When Sr2TaP2 [Ibam] (NSP calculation) is calculated with r2SCAN, the calculated band gap is 0.00 eV. We ran HSE06 on LiMnAs [P4/nmm] and found that its calculated band gap is 1.38 eV. We ran r²SCAN+rVV10 on ScHfC2N5 [Cmcm] and found that its calculated band gap is 2.16 eV. When MgPdW2O8 [P42/mmc] (start: HSE06) is calculated with GW (G0W0@HSE06), the calculated band gap is 5.41 eV. We ran r²SCAN+U+rVV10 on Cu2CoSbO5 [C2] and found that its calculated band gap is 0.00 eV. We ran r2SCAN on Sr2AlIrS5 [P21/c] and found that its calculated band gap is 1.77 eV. When La2Pd2S5 [C2/m] is calculated with r²SCAN+rVV10, the calculated band gap is 0.00 eV. We ran r2SCAN on Mn5AgGe4 [P4/nmm] and found that its calculated band gap is 0.00 eV. When Y2Fe2C [R-3m] is calculated with r2SCAN, the calculated band gap is 0.00 eV. When Zr8O10N2Se3 [R-3m] is calculated with r²SCAN+rVV10, the calculated band gap is 0.30 eV. We ran HSE06 on alpha-B2O3 [P3121] and found that its calculated band gap is 8.46 eV. As measured, B2O3 (P3121) has a band gap of 9.0 eV (α, hexagonal). We ran r2SCAN on Sr2PbTiO6 [P21/c] and found that its calculated band gap is 2.30 eV.